Computed values

We ran GFN1-xTB (tight binding) on GaAlP2 (P3m1) (-1% biaxial strain in the (0001) plane) and found that its volume is 21.6 Å³ per atom. When InGaB4As6 (Cm, monoclinic) (-3% uniaxial strain along [001], other dimensions held) is calculated with TASK, the theoretical smallest direct gap is 0.992 eV. We ran HSE12s on NiCu15 (P-6m2) and found that its density of states within about 0.4 eV of the Fermi level is 0.264 states/eV per atom. We ran PET-OMat-S (machine-learned potential) on La5YSe4 (I4/m, tetragonal) and found that its elastic constant C44 is 8.38 GPa, its Poisson's ratio (Hill average) is 0.340, its longitudinal speed of sound in a polycrystal is 3.501 km/s, its transverse speed of sound in a polycrystal is 1.724 km/s and its elastic Debye temperature is 185.5 K.